Calculations on CuCdMg4O6 (space group P2/m, monoclinic) with DFT (LDA) yield a length of lattice vector a of 5.261 Å, a lattice constant b of 2.962 Å and a c-axis length of 7.539 Å. With HSE06@PBE, we obtain for fluorite-type strontium fluoride(110) surface (d_slab = 10.2 Å) an EA of 0.78 eV.